Simulation summary

[r²SCAN+rVV10] hafnium palladium copper silicide HfPdCuSi2 [I-4m2, tetragonal]: volume = 14.7 Å³/atom
[HSE03] ordered Rb0.5K0.5O3 [C2/m, monoclinic]: volume = 17.8 Å³/atom
[optB88-vdW] indium hydride InH3 [Immm, orthorhombic]: volume = 12.2 Å³/atom
[GGA-PBEsol] TiVP [P-62m]: volume = 13.2 Å³/atom
[PET-OMAD-S (machine-learned potential)] Ti5Pb [Cmmm]: volume = 17.6 Å³/atom
[optB88-vdW] cesium lithium rhodium fluoride Cs2LiRhF6 [P-3m1, trigonal]: volume = 17.0 Å³/atom
[r²SCAN] intermetallic RhCu2Zn3 [P4/mmm, tetragonal]: volume = 12.8 Å³/atom
[MACE-MPA-0 (machine-learned potential)] alpha-ThSi2-type LaGe2: volume = 24.4 Å³/atom
[GGA-PBEsol] intermetallic MgSc2Pd3 [P4/mmm, tetragonal], at 5 GPa: volume = 16.2 Å³/atom
[r²SCAN] MgGa2TeSe3 [P1, triclinic]: volume = 27.4 Å³/atom
[GGA-PBEsol] CdMg3ZnS2Te3 [Cm]: volume = 27.8 Å³/atom
[r²SCAN] SrPb2Se3 [P-3m1]: volume = 30.1 Å³/atom
[TM] intermetallic BeOsSn [I4mm, tetragonal]: volume = 14.2 Å³/atom
[HSE06] intermetallic Sc3ZrCu2 [P4/mmm, tetragonal], +2.4% biaxial strain in the (001) plane: volume = 20.2 Å³/atom
[HSE06] LuMo5 [P4/mmm], -0.5% uniaxial strain along [100]: volume = 16.8 Å³/atom
[GGA-PBEsol] indium tin fluoride InSnF5 [Immm, orthorhombic], +1.5% biaxial strain in the (001) plane: volume = 20.9 Å³/atom
[WC] ordered Sc0.5In0.5N [P-4m2, tetragonal]: volume = 14.8 Å³/atom
[GFN1-xTB (tight binding)] In4NP3 [R3m]: volume = 24.4 Å³/atom
[r²SCAN] SrGa2S4 [I422]: volume = 23.8 Å³/atom
[r²SCAN+D3(BJ)] As3P [P-3m1, trigonal]: volume = 23.8 Å³/atom
[SevenNet-0 (machine-learned potential)] tantalum vanadium carbide Ta2V4C3 [P3m1, trigonal]: volume = 12.3 Å³/atom
[PET-OMat-S (machine-learned potential)] ordered LaHg0.75Zn0.25 [P4/mmm, tetragonal], at 8 GPa: volume = 25.5 Å³/atom
[PET-OMAD-S (machine-learned potential)] In2Al5As4P3 [R3m, rhombohedral]: volume = 23.2 Å³/atom
[PET-OMat-S (machine-learned potential)] lithium barium aluminum antimonide LiBaAlSb2 [I-4m2, tetragonal]: volume = 28.5 Å³/atom